With r²SCAN, we obtain for orthorhombic YLu2Ni3In3 [Amm2] a density of 9.130 g/cm³, a mean distance to the nearest neighbour of 2.749 Å, a lattice constant a of 3.703 Å, a lattice constant b of 12.79 Å, a lattice constant c of 7.367 Å and a mean distance from Y to its 11 nearest neighbours of 3.080 Å.
Calculations on triclinic CaMg3Nb2N6 [P1] with r²SCAN yield a density of 4.055 g/cm³, a mean distance to the nearest neighbour of 2.028 Å, a lattice constant a of 5.763 Å, a lattice constant b of 5.790 Å, a lattice constant c of 5.856 Å and a mean distance from Ca to its 5 nearest neighbours of 2.322 Å.
With r²SCAN, we obtain for MgNiO2 [P-6m2] a density of 4.423 g/cm³, a mean distance to the nearest neighbour of 1.991 Å and a mean distance from Ni to its 4 nearest neighbours of 2.017 Å.
Calculations on Rb2Ga2Se3S [P1] with r²SCAN yield a density of 3.821 g/cm³, a mean distance to the nearest neighbour of 2.645 Å, a lattice constant a of 6.109 Å, a lattice constant b of 7.044 Å, a lattice constant c of 7.076 Å and a mean distance from Ga to its 4 nearest neighbours of 2.388 Å.
Calculations on orthorhombic V4Co2Ni3 [Fmm2] with r²SCAN yield a density of 8.014 g/cm³, a mean distance to the nearest neighbour of 2.449 Å, a lattice constant a of 3.441 Å, a lattice constant b of 10.86 Å, a lattice constant c of 11.04 Å and a mean distance from Co to its 12 nearest neighbours of 2.494 Å.
With HSE06, we obtain for cubic Ti4Rh4As3P [P-43m] a density of 7.342 g/cm³, a mean distance to the nearest neighbour of 2.496 Å, a lattice constant a of 5.791 Å, a mean distance from As to its 4 nearest neighbours of 2.520 Å and a mean distance from P to its 4 nearest neighbours of 2.472 Å.
With r²SCAN, we obtain for Sc4SbTeS2 [P2/m] a density of 4.818 g/cm³, a mean distance to the nearest neighbour of 2.685 Å, a lattice constant a of 6.724 Å, a lattice constant b of 3.874 Å, a lattice constant c of 6.899 Å and a β of the conventional cell of 108.9 °.
With r2SCAN+D3(BJ), we obtain for monoclinic In2Bi2SSeTe4 [Cm] a density of 6.805 g/cm³, a mean distance to the nearest neighbour of 2.817 Å, a lattice constant a of 20.12 Å, a lattice constant b of 4.200 Å, a lattice constant c of 7.374 Å and a β of the conventional cell of 96.20 °.
With r²SCAN, we obtain for orthorhombic YSc2Ti3Pt3 [Amm2] a density of 8.705 g/cm³, a mean distance to the nearest neighbour of 2.634 Å, a lattice constant a of 4.499 Å, a lattice constant b of 11.65 Å, a lattice constant c of 6.609 Å and a mean distance from Sc to its 15 nearest neighbours of 3.205 Å.
With HSE06, we obtain for Cs2KRbCa4Bi4 [I4mm] a density of 4.345 g/cm³, a mean distance to the nearest neighbour of 3.456 Å, a lattice constant a of 7.755 Å, a lattice constant c of 17.62 Å, a mean distance from Rb to its 14 nearest neighbours of 4.321 Å and a mean distance from K to its 14 nearest neighbours of 4.306 Å.
With r2SCAN+D3(BJ), we obtain for Zr3TiS4Se4 [Cm] a density of 4.503 g/cm³, a mean distance to the nearest neighbour of 2.552 Å, a lattice constant a of 25.01 Å, a lattice constant b of 3.671 Å, a lattice constant c of 6.356 Å and a β of the conventional cell of 104.6 °.
Calculations on monoclinic Sn6Se3S2 [C2/m] with r²SCAN yield a density of 5.763 g/cm³, a mean distance to the nearest neighbour of 2.753 Å, a lattice constant a of 6.910 Å, a lattice constant b of 13.16 Å, a lattice constant c of 6.975 Å and a β of the conventional cell of 113.0 °.
Calculations on orthorhombic PtPd4Ag2Au2 [Immm] with r²SCAN yield a density of 14.18 g/cm³, a mean distance to the nearest neighbour of 2.807 Å, a lattice constant a of 3.962 Å, a lattice constant b of 8.520 Å, a lattice constant c of 8.536 Å and a mean distance from Ag to its 12 nearest neighbours of 2.839 Å.
Calculations on tetragonal Pt6AlGa [I-42m] with r²SCAN yield a density of 17.67 g/cm³, a mean distance to the nearest neighbour of 2.600 Å, a mean distance from Al to its 12 nearest neighbours of 2.768 Å and a mean distance from Ga to its 12 nearest neighbours of 2.768 Å.
With HSE06, we obtain for Rb2Li4Ac2Bi3Sb [Cm] a density of 5.836 g/cm³, a mean distance to the nearest neighbour of 3.086 Å, a lattice constant a of 21.02 Å, a lattice constant b of 4.893 Å, a lattice constant c of 8.469 Å and a β of the conventional cell of 113.8 °.
Calculations on monoclinic AlGaSeSTe [Cc] with r²SCAN yield a density of 4.066 g/cm³, a mean distance to the nearest neighbour of 2.376 Å, a lattice constant a of 10.24 Å, a lattice constant b of 10.18 Å, a lattice constant c of 7.227 Å and a β of the conventional cell of 133.3 °.
With r²SCAN, we obtain for tetragonal BaCu2InSe4 [I-42m] a density of 5.675 g/cm³, a mean distance to the nearest neighbour of 2.622 Å, a lattice constant a of 6.880 Å, a lattice constant c of 8.594 Å and a mean distance from Se to its 3 nearest neighbours of 2.549 Å.
Calculations on triclinic Y2Pt2GaSn2 [P1] with r²SCAN yield a density of 9.803 g/cm³, a mean distance to the nearest neighbour of 2.753 Å, a mean distance from Ga to its 6 nearest neighbours of 2.786 Å and a mean distance from Sn to its 6 nearest neighbours of 2.869 Å.
With r²SCAN, we obtain for La3Y5Bi4As2Te2 [Cm] a density of 7.001 g/cm³, a mean distance to the nearest neighbour of 3.076 Å, a lattice constant a of 15.41 Å, a lattice constant b of 8.878 Å, a lattice constant c of 8.912 Å and a β of the conventional cell of 125.1 °.
With HSE06, we obtain for triclinic PbBiAsO5 [P-1] a density of 7.047 g/cm³, a mean distance to the nearest neighbour of 1.873 Å, a lattice constant a of 6.132 Å, a lattice constant b of 7.176 Å, a lattice constant c of 7.154 Å and a mean distance from As to its 4 nearest neighbours of 1.688 Å.
With GGA-PBEsol, we obtain for tetragonal KNaTl2Cl8 [I-4] a density of 3.714 g/cm³, a mean distance to the nearest neighbour of 2.554 Å, a lattice constant a of 6.728 Å, a lattice constant c of 14.90 Å, a mean distance from K to its 8 nearest neighbours of 3.154 Å and a mean distance from Na to its 8 nearest neighbours of 3.040 Å.
Calculations on monoclinic FeRu2Ir8 [Cm] with GGA-PBEsol (remark: not the ground state) yield a density of 19.84 g/cm³, a mean distance to the nearest neighbour of 2.658 Å, a lattice constant a of 8.488 Å, a lattice constant b of 3.796 Å, a lattice constant c of 9.669 Å and a β of the conventional cell of 105.3 °.
With r²SCAN, we obtain for rhombohedral Sc4Ni3PtSe14 [R-3m] a density of 5.967 g/cm³, a mean distance to the nearest neighbour of 2.466 Å, a lattice constant a of 8.708 Å, a lattice constant c of 21.06 Å, a mean distance from Ni to its 6 nearest neighbours of 2.402 Å and a mean distance from Pt to its 6 nearest neighbours of 2.500 Å.
Calculations on rhombohedral HfZr7C4N [R3m] with r²SCAN yield a density of 7.140 g/cm³, a mean distance to the nearest neighbour of 2.286 Å, a lattice constant a of 6.627 Å, a lattice constant c of 16.13 Å, a mean distance from Hf to its 3 nearest neighbours of 2.255 Å and a mean distance from Zr to its 3 nearest neighbours of 2.302 Å.
With r²SCAN, we obtain for monoclinic TaNb2WMo4 [P2/m] a density of 11.81 g/cm³, a mean distance to the nearest neighbour of 2.746 Å, a lattice constant a of 2.788 Å, a lattice constant b of 8.987 Å, a lattice constant c of 5.322 Å and a β of the conventional cell of 99.67 °.
With GGA-PBEsol, we obtain for FePtMn3Ni3 [Pm] a density of 10.39 g/cm³, a mean distance to the nearest neighbour of 2.440 Å, a lattice constant a of 5.009 Å, a lattice constant b of 4.089 Å, a lattice constant c of 5.022 Å and a β of the conventional cell of 113.1 °.
With r²SCAN, we obtain for trigonal MgCd3Cu6Si2 [P3m1] a density of 7.668 g/cm³, a mean distance to the nearest neighbour of 2.576 Å, a lattice constant a of 5.051 Å, a lattice constant c of 7.832 Å, a mean distance from Mg to its 16 nearest neighbours of 2.938 Å and a mean distance from Cd to its 16 nearest neighbours of 2.946 Å.
With GGA-PBEsol, we obtain for cubic Ti4H3F5 [P-43m] a density of 4.206 g/cm³, a mean distance to the nearest neighbour of 2.064 Å, a lattice constant a of 4.853 Å, a mean distance from H to its 4 nearest neighbours of 2.065 Å and a mean distance from F to its 4 nearest neighbours of 2.126 Å.
Calculations on monoclinic Cu4In3Sn3BiSb [Pm] with r²SCAN yield a density of 7.976 g/cm³, a mean distance to the nearest neighbour of 2.738 Å, a lattice constant a of 7.793 Å, a lattice constant b of 4.511 Å, a lattice constant c of 15.43 Å and a β of the conventional cell of 99.33 °.
Calculations on orthorhombic MnPd4CuNi3 [Fmm2] with GGA-PBEsol yield a density of 10.48 g/cm³, a mean distance to the nearest neighbour of 2.531 Å, a lattice constant a of 3.727 Å, a lattice constant b of 11.05 Å, a lattice constant c of 11.09 Å and a mean distance from Cu to its 12 nearest neighbours of 2.614 Å.
With r²SCAN, we obtain for trigonal Nb4RuRhAl6 [P-3m1] a density of 6.616 g/cm³, a mean distance to the nearest neighbour of 2.601 Å, a lattice constant a of 5.194 Å, a lattice constant c of 7.924 Å, a mean distance from Rh to its 6 nearest neighbours of 2.489 Å and a mean distance from Ru to its 6 nearest neighbours of 2.505 Å.
Calculations on Hf2Si2TeS [P4mm] with GGA-PBEsol yield a density of 8.512 g/cm³, a mean distance to the nearest neighbour of 2.652 Å, a mean distance from S to its 5 nearest neighbours of 2.811 Å and a mean distance from Te to its 5 nearest neighbours of 2.948 Å.